| crystal | case | functional | remark | ionic polarization from formal charges [μC/cm²] |
|---|---|---|---|---|
| perovskite BaTiO3 | (110) film clamped to the lattice of SrRuO3, space group Amm2, pseudocubic axes a ≤ b | r²SCAN+rVV10 | not checked against measurements; the cell is polar, so this may be a frozen ferroelectric's response | 20.8 |
| Si-substituted rutile TiO2 (1 Si_Ti per 8-f.u. cell) | (001)-oriented film under +2% biaxial strain, space group C2, axes of the ideal rutile cell with a ≤ b | DFT (LDA) | not checked against measurements; functionals disagree on how polar it is; the cell is polar, so this may be a frozen ferroelectric's response; undoped rutile TiO2 comes out much too soft; includes local shifts around the defects | 2.0 |
| perovskite (SrTiO3)_4 containing 1 substitutional Ce at Ti positions | stress-free, space group P1, pseudocubic axes a ≤ b ≤ c | DFT (LDA) | not checked against measurements; the cell is polar, so this may be a frozen ferroelectric's response; omits the quantum motion that keeps real SrTiO3 non-polar; includes local shifts around the defects | 23.3 |
| perovskite BaTiO3 with 1 Mg for Ti and 2 Ta for Ti in 8 formula units | lowest arrangement found, stress-free, space group Cm, pseudocubic axes a ≤ b ≤ c | DFT-PBEsol | not checked against measurements; the cell is polar, so this may be a frozen ferroelectric's response; includes local shifts around the defects | 14.7 |
| perovskite SrTiO3 with 4 Ca for Sr in 8 formula units | one quasi-random cell, (001) film at -3% biaxial strain, space group P42mc, pseudocubic axes a ≤ b | r²SCAN+rVV10 | not checked against measurements; the perovskite cell's tilts and polarity may come from its cation order; for one orientation of the dopants; the cell is polar, so this may be a frozen ferroelectric's response; omits the quantum motion that keeps real SrTiO3 non-polar; includes local shifts around the defects | 45.7 |
| Sr3Ti2O7:Ba (Ruddlesden-Popper structure, 4 Ba in place of Sr per 2 f.u.) | lowest arrangement found, stress-free, space group Fmm2, the ideal Ruddlesden-Popper cell's axes a ≤ b | DFT-PBEsol | not checked against measurements; functionals disagree on whether it's polar; the cell is polar, so this may be a frozen ferroelectric's response; includes local shifts around the defects | 9.5 |
| TiO2 (rutile) | (100) film strained 50% of the way to the lattice of SnO2, space group Pnn2, the ideal rutile cell's axes | DFT-PBEsol | not checked against measurements; the cell is polar, so this may be a frozen ferroelectric's response; undoped rutile TiO2 comes out much too soft | 38.3 |
| rutile TiO2 supercell (8 formula units) with 1 Be substituting for Ti and 2 F for O | lowest-energy arrangement identified, zero stress, space group Cm (No. 8), axes of the ideal rutile cell with a ≤ b | DFT (LDA) | not checked against measurements; the cell is polar, so this may be a frozen ferroelectric's response; undoped rutile TiO2 comes out much too soft; includes local shifts around the defects | 13.3 |
| rutile TiO2 with 1 Ti replaced by La and 1 by Ta in a supercell of 8 formula units | most stable configuration found, cell and ions fully relaxed, P1 symmetry, ideal rutile axes (a ≤ b) | r²SCAN+rVV10 | not checked against measurements; the rutile cell is partly reconstructed; the cell is polar, so this may be a frozen ferroelectric's response; undoped rutile TiO2 comes out much too soft; includes local shifts around the defects | 19.0 |
| perovskite (SrTiO3)_8 containing 4 substitutional Ba at Sr positions | one quasi-random cell, (001) film at +2% biaxial strain, space group Ama2, pseudocubic axes a ≤ b | DFT-PBEsol | not checked against measurements; for one orientation of the dopants; the cell is polar, so this may be a frozen ferroelectric's response; omits the quantum motion that keeps real SrTiO3 non-polar; includes local shifts around the defects | 27.9 |
| TiO2:Sc (anatase, 3 Sc_Ti and 1 Sc_int in 12 formula units) | lowest-energy configuration found, zero stress, space group P1, axes of the ideal anatase cell with a ≤ b | DFT-PBEsol | not checked against measurements; the cell is polar, so this may be a frozen ferroelectric's response; includes local shifts around the defects | 6.6 |
| perovskite-type SrTiO3 incorporating 1 Sc on the Ti sublattice and 1 H in the interstices per 4 formula units | lowest-energy configuration found, zero stress, space group P1, pseudocubic axes with a ≤ b ≤ c | DFT (LDA) | not checked against measurements; the cell is polar, so this may be a frozen ferroelectric's response; omits the quantum motion that keeps real SrTiO3 non-polar; includes local shifts around the defects | 11.1 |
| perovskite (SrTiO3)_4 containing 3 substitutional Ba at Sr positions | lowest arrangement found, (001) film clamped to the lattice of SrVO3, space group P4mm, pseudocubic axes a ≤ b | r²SCAN+rVV10 | not checked against measurements; functionals give different forms of the perovskite cell; for one orientation of the dopants; the cell is polar, so this may be a frozen ferroelectric's response; omits the quantum motion that keeps real SrTiO3 non-polar; includes local shifts around the defects | 40.1 |
| 8-formula-unit perovskite BaTiO3 cell containing 2 Ta in place of Ti and 1 vacant Ba site | most favorable arrangement found, cell and ions relaxed, space group Cm (No. 8), referred to pseudo-cubic axes a ≤ b ≤ c | DFT-PBEsol | not checked against measurements; the cell is polar, so this may be a frozen ferroelectric's response; includes local shifts around the defects | 16.9 |
| SrTiO3 with the perovskite structure | stress-free, space group Cc, pseudocubic axes a ≤ b ≤ c | r²SCAN+rVV10 | not checked against measurements; functionals disagree on whether it's polar; the soft mode is very sensitive to the pseudopotentials; the cell is polar, so this may be a frozen ferroelectric's response; its symmetry isn't settled; omits the quantum motion that keeps real SrTiO3 non-polar | 8.6 |
| rutile TiO2 with 1 Y for Ti and 1 interstitial Li in 8 formula units | lowest arrangement found, stress-free, space group P1, the ideal rutile cell's axes a ≤ b | DFT-PBEsol | not checked against measurements; the cell is polar, so this may be a frozen ferroelectric's response; undoped rutile TiO2 comes out much too soft; includes local shifts around the defects | 14.4 |